crystal, symmetry, method, result
hexagonal ordered Ba0.5Ca0.5S, #194, r²SCAN+rVV10, magnitude of C_Q(Ca) 0.558 MHz; highest nuclear quadrupole resonance frequency of calcium 0.119 MHz; main component V_zz of the EFG tensor at S -0.35 ×10²¹ V/m²; S quadrupolar asymmetry parameter η_Q 0.00; magnitude of C_Q(S) 0.579 MHz; highest nuclear quadrupole resonance frequency of sulfur 0.290 MHz
langasite-type Sr3Fe3TaSi2O14, -, r²SCAN+U shifted to the HSE06 gap, "refractive index at 589 nm (E ⊥ c) 1.87; n (E ∥ c, λ = 589 nm) 1.93"
Ca2Au4Ga3Sn, P-4m2, r2SCAN, imaginary part of the interband dielectric function at 0.5 eV 65; imaginary part of the interband dielectric function at 0.75 eV 49; imaginary part of the interband dielectric function at 1 eV 33; imaginary part of the interband dielectric function at 1.25 eV 29; imaginary part of the interband dielectric function at 1.5 eV 27; imaginary part of the interband dielectric function at 2 eV 15
tetragonal Br2 Fr4 O1, #139, r²SCAN+rVV10, average QTAIM charge of Fr 0.80 e; average QTAIM charge of O -1.50 e; average QTAIM charge of Br -0.86 e